Calculated properties

Task: estimate the HSE06 with spin–orbit coupling result for YNbN2 (P63/mmc).
Answer: thermopower S (undoped, T = 300 K) 210 μV/K, thermopower S (undoped, T = 600 K) 82 μV/K and thermopower S (undoped, T = 900 K) 31 μV/K

Task: estimate the HSE06 with spin–orbit coupling result for conduction electrons in rhombohedral Ba3BiNaO6 (R-3c).
Answer: (S²σ/τ)_max at T = 300 K 2.9 ×10¹⁰ W/(m K² s), (S²σ/τ)_max at T = 600 K 7.5 ×10¹⁰ W/(m K² s) and (S²σ/τ)_max at T = 900 K 12 ×10¹⁰ W/(m K² s)

Q: What does r²SCAN with spin–orbit coupling give for holes in orthorhombic NaO3Ta (Pnma)?
A: The S at carrier concentration 1e+18 cm⁻³ and T = 900 K is 911 μV/K, the S at carrier concentration 1e+19 cm⁻³ and T = 900 K is 713 μV/K, the S at carrier concentration 1e+20 cm⁻³ and T = 900 K is 514 μV/K and the S at carrier concentration 1e+21 cm⁻³ and T = 900 K is 315 μV/K.

Task: estimate the r2SCAN result for beta-Li2O4S.
Answer: vibrational contribution to the free energy at 50 K 94 meV/atom, vibrational contribution to the free energy at 100 K 93 meV/atom, vibrational contribution to the free energy at 200 K 85 meV/atom, vibrational contribution to the free energy at 298 K 72 meV/atom, vibrational contribution to the free energy at 600 K 1 meV/atom and vibrational contribution to the free energy at 1000 K -144 meV/atom